Computed values

At the HSE06 (partly with r2SCAN force constants) + T-matrix level, interstitial H (Hᵢ) in 4H-SiC (4H host, defect charge -1) (remark: not checked against measurements; the defect's scattering is probably a little low; a weak resonance can come from the cell's size) shows a phonon-scattering resonance frequency f_res of 6.9 THz.